Relaxed structures from a DFT study of the reaction HCOOH* → HCOO* + H* on Ir(111) precovered with 3.1 acac per nm²

They can include metastable forms and reference structures, such as a clean host or a free molecule. Learned potentials proposed many of the starting structures, and made any amorphous part.

A slab (C25H35Ir150O10), relaxed in rev-vdW-DF2 with the first 100 atoms held:
220
Lattice="13.643 0 0 -6.8215 11.8152 0 0 0 30" pbc="T T F"
Ir 1.364 0.788 6
Ir 4.093 0.788 6
Ir 6.821 0.788 6
Ir 9.55 0.788 6
Ir 12.279 0.788 6
Ir 0 3.151 6
Ir 2.729 3.151 6
Ir 5.457 3.151 6
Ir 8.186 3.151 6
Ir 10.914 3.151 6
Ir -1.364 5.514 6
Ir 1.364 5.514 6
Ir 4.093 5.514 6
Ir 6.822 5.514 6
Ir 9.55 5.514 6
Ir -2.729 7.877 6
Ir 0 7.877 6
Ir 2.729 7.877 6
Ir 5.457 7.877 6
Ir 8.186 7.877 6
Ir -4.093 10.24 6
Ir -1.364 10.24 6
Ir 1.364 10.24 6
Ir 4.093 10.24 6
Ir 6.822 10.24 6
Ir 0 0 8.228
Ir 2.729 0 8.228
Ir 5.457 0 8.228
Ir 8.186 0 8.228
Ir 10.914 0 8.228
Ir -1.364 2.363 8.228
Ir 1.364 2.363 8.228
Ir 4.093 2.363 8.228
Ir 6.822 2.363 8.228
Ir 9.55 2.363 8.228
Ir -2.729 4.726 8.228
Ir 0 4.726 8.228
Ir 2.729 4.726 8.228
Ir 5.457 4.726 8.228
Ir 8.186 4.726 8.228
Ir -4.093 7.089 8.228
Ir -1.364 7.089 8.228
Ir 1.364 7.089 8.228
Ir 4.093 7.089 8.228
Ir 6.821 7.089 8.228
Ir -5.457 9.452 8.228
Ir -2.729 9.452 8.228
Ir 0 9.452 8.228
Ir 2.729 9.452 8.228
Ir 5.457 9.452 8.228
Ir 0 1.575 10.456
Ir 2.729 1.575 10.456
Ir 5.457 1.575 10.456
Ir 8.186 1.575 10.456
Ir 10.914 1.575 10.456
Ir -1.364 3.938 10.456
Ir 1.364 3.938 10.456
Ir 4.093 3.938 10.456
Ir 6.822 3.938 10.456
Ir 9.55 3.938 10.456
Ir -2.729 6.301 10.456
Ir 0 6.301 10.456
Ir 2.729 6.301 10.456
Ir 5.457 6.301 10.456
Ir 8.186 6.301 10.456
Ir -4.093 8.665 10.456
Ir -1.364 8.665 10.456
Ir 1.364 8.665 10.456
Ir 4.093 8.665 10.456
Ir 6.821 8.665 10.456
Ir -5.457 11.027 10.456
Ir -2.729 11.027 10.456
Ir 0 11.027 10.456
Ir 2.729 11.027 10.456
Ir 5.457 11.027 10.456
Ir 1.364 0.788 12.684
Ir 4.093 0.788 12.684
Ir 6.821 0.788 12.684
Ir 9.55 0.788 12.684
Ir 12.279 0.788 12.684
Ir 0 3.151 12.684
Ir 2.729 3.151 12.684
Ir 5.457 3.151 12.684
Ir 8.186 3.151 12.684
Ir 10.914 3.151 12.684
Ir -1.364 5.514 12.684
Ir 1.364 5.514 12.684
Ir 4.093 5.514 12.684
Ir 6.822 5.514 12.684
Ir 9.55 5.514 12.684
Ir -2.729 7.877 12.684
Ir 0 7.877 12.684
Ir 2.729 7.877 12.684
Ir 5.457 7.877 12.684
Ir 8.186 7.877 12.684
Ir -4.093 10.24 12.684
Ir -1.364 10.24 12.684
Ir 1.364 10.24 12.684
Ir 4.093 10.24 12.684
Ir 6.822 10.24 12.684
Ir 2.69 0.004 14.931
Ir 5.452 0.016 14.893
Ir 8.19 0.006 14.891
Ir -1.365 2.366 14.941
Ir 1.354 2.374 14.903
Ir 6.807 2.361 14.926
Ir 9.549 2.356 14.908
Ir -2.713 4.734 14.915
Ir 0 4.722 14.898
Ir 2.738 4.719 14.926
Ir 5.45 4.713 14.915
Ir 8.177 4.734 14.913
Ir -4.086 7.092 14.887
Ir -1.369 7.095 14.913
Ir 1.372 7.082 14.874
Ir 4.097 7.093 14.881
Ir 6.83 7.071 14.914
Ir -2.726 9.446 14.888
Ir -0.005 9.445 14.909
Ir 5.463 9.45 14.903
Ir 8.188 9.445 14.919
Ir 2.747 9.457 14.906
Ir 4.1 11.813 14.938
Ir 13.631 0.001 14.958
Ir 4.069 2.362 14.951
Ir 9.554 3.944 17.029
Ir -2.715 11.025 17.036
Ir -0.033 11.012 17.037
Ir 2.705 1.533 17.108
Ir 5.452 1.548 17.126
Ir 8.189 1.559 17.137
Ir 10.915 1.579 17.125
Ir 6.846 3.929 17.099
Ir -1.383 3.959 17.126
Ir 1.361 3.996 17.129
Ir 0.017 6.326 17.051
Ir 2.733 6.339 17.079
Ir 5.427 6.307 17.052
Ir 8.18 6.275 17.102
Ir 1.389 8.643 17.057
Ir 6.822 8.625 17.08
Ir -4.051 8.68 17.101
Ir -1.319 8.653 17.128
Ir -5.473 10.98 17.127
Ir 2.699 10.999 17.087
Ir 5.415 11.052 17.116
Ir 0.04 1.609 17.191
Ir 4.104 3.96 17.181
Ir -2.755 6.299 17.198
Ir 4.127 8.657 17.229
O 2.218 1.499 19.083
C 0.923 2 19.138
O 8.696 6.195 19.064
C -3.657 6.693 19.134
C -3.77 8.242 19.147
C 6.457 8.773 19.124
C 4.995 9.285 19.144
O 5.076 10.674 19.086
O 10.72 1.786 19.249
C 1.071 3.555 19.168
O -1.23 4.141 19.234
O 6.802 4.088 19.207
O -1.462 8.88 19.244
O -5.646 10.666 19.239
O 2.299 10.978 19.189
C 8.325 1.433 19.268
O 5.135 1.575 19.253
C 4.4 3.878 19.315
H 6.557 7.797 19.625
C 1.452 11.806 19.624
H 7.486 1.959 19.741
C 5.709 4.472 19.717
H -4.677 8.468 19.724
C -2.627 8.924 19.735
C 9.605 1.974 19.787
C 4.495 2.479 19.845
H 1.963 3.797 19.756
C -0.091 4.174 19.772
H 3.613 4.429 19.846
C 7.308 9.792 19.814
H -0.168 0.392 20.121
H 4.072 7.678 20.24
H 3.098 9.17 20.172
C 0.127 1.425 20.303
H 10.716 5.064 20.341
C 4.114 8.775 20.274
C -2.979 6.154 20.374
H -0.801 1.99 20.457
H -1.962 6.554 20.467
H -0.503 11.796 20.479
H 0.409 10.25 20.656
H -3.372 10.624 20.735
C 0.482 11.345 20.669
H 8.968 3.658 20.897
C 5.807 5.351 20.929
H 6.719 5.962 20.865
H 0.484 5.799 21.009
H 4.917 5.982 21.046
C -2.81 9.709 20.999
C 9.55 2.736 21.078
C 0.043 4.794 21.135
H 0.743 1.471 21.224
H 3.764 1.132 21.339
C 4.053 2.187 21.253
H -3.572 6.462 21.26
H 4.516 9.09 21.257
C 7.278 9.836 21.319
H 10.557 2.993 21.428
H -1.844 9.991 21.433
H 3.214 2.827 21.553
H -0.925 4.897 21.635
H 6.299 10.242 21.623
H 7.362 8.825 21.744
H -3.412 9.15 21.73
H -5.579 10.491 21.712
H 0.823 11.684 21.665
H 9.013 2.157 21.846
H 0.733 4.206 21.757
H 5.882 4.715 21.831
H 4.895 2.379 21.945
